| Crystal | Space group | System | Functional | Remark | E_surf [J m⁻²] |
|---|---|---|---|---|---|
| Ag2 Ge1 Se1 Te2 (010) | Cmc21 | - | r2SCAN+rVV10 | perhaps lowered by a distortion | 0.3 |
| Hf4 Ir3 Mo1 (104) | I4/mmm | - | r2SCAN | - | 2.5 |
| B1 Mg1 Na1 O3 (001) | C2/c | - | r2SCAN+rVV10 | - | 1.3 |
| N3 Sc4 Sn1 (10-11) | P63/mmc | - | r2SCAN | - | 1.6 |
| Ga1 N1 (21-30) | - | - | r2SCAN | - | 2.0 |
| Mg6SiO8 | Fm-3m | (210) surface | r2SCAN | - | 1.7 |
| Al2 O11 Te4 (10-2) | P21/c | - | r2SCAN | - | 0.6 |
| pyrite-type SnO2 (312) | Pa-3 | - | r2SCAN | - | 1.6 |
| Ge3 Si1 Ti2 (102) | Amm2 | - | r2SCAN | - | 1.2 |
| Zr3Zn3C | Fd-3m | (110) surface | r2SCAN | - | 2.0 |
| Br3 Rh1 (11-20) | P63/mcm | - | r2SCAN+U+rVV10 | - | 0.1 |
| Ga16 Hf6 Rh7 (110) | Fm-3m | - | r2SCAN | - | 1.5 |
| Ca2 Hg1 S4 Zn1 (101) | I-42m | - | r2SCAN+rVV10 | may be polar | 0.9 |
| LuBi3O6 | R-3 | (10-10) surface | r2SCAN | perhaps lowered by a distortion | 0.4 |
| Al2 Ge1 S1 (110) | I-42d | - | r2SCAN+rVV10 | - | 0.9 |
| Ti3AlO | Pm-3m | (111) surface | r2SCAN | - | 1.7 |